Simulation summary

| compound | case | theory | remark | height of the L valley above the bottom of the conduction band in the pure host [eV] | undoped-host Γ-valley offset E_Γ − E_c [eV] |
|---|---|---|---|---|---|
| heavily oxygen-doped AlSb (F-43m, 1.1×10²¹ dopant atoms/cm³ on 6.25% of the antimony sites) | q = 0 dopants in a periodic supercell, undoped-host r2SCAN+rVV10 lattice parameters, 3m site symmetry, scalar-relativistic | DFT-r2SCAN | not checked against measurements | 0.229 | 0.626 |